First-principles data

GGA-PBEsol gives FeCoPd2 (Fm-3m) (on the lattice of FeCoMn2) a highest spin moment of any atom of 2.716 μB.
GGA-PBEsol predicts that a two-dimensional (2D) nanosheet of Cu₂MnBr₆ (same cell size and shape as Cu₂ReBr₆) has a highest spin moment of any atom of 3.343 μB.